Simulation summary

Formula & System & Functional & Remark & Result \\
\hline
SiO₂ etching in water (cluster SiF₃-OSiH₃, Si-O bond broken by 2 HF) & 3 additional explicit water molecules, 1 M preassociated etchant, alternative associative pathway, not the lowest path found & ωB97M-V/SMD//B3LYP-D4 & this method missed its lab check & free energy of activation ΔG_act (25 °C, max. rise from reactants or any prior minimum) 32.8 kJ/mol \\
amorphous In-Ga-Zn oxide (In:Ga:Zn = 2:1:2) & O atom (neighbours Ga at 1.86 Å (which has 4 O), Ga at 1.86 Å (3 O), In at 2.18 Å (6 O); 5.42 Å from the defect) at an O vacancy holding one H (charge 0; as H on metal; the missing O was bonded to 2 In and 2 Zn; nearest metals Zn at 1.9 Å, In at 2.1 Å, In at 2.3 Å, Zn at 2.4 Å and Ga at 2.7 Å) & HSE06 on r²SCAN geometries & not checked against measurements; a learned potential made the glass; it may ionize in a larger cell; this form is never the stable one in HSE06 & ¹⁷O isotropic hyperfine coupling constant -59.7 MHz; ¹⁷O hyperfine principal value (smallest in magnitude) -47.7 MHz; intermediate-magnitude principal value of the ¹⁷O hyperfine tensor -48.1 MHz; principal ¹⁷O hyperfine coupling constant of largest magnitude -83.2 MHz \\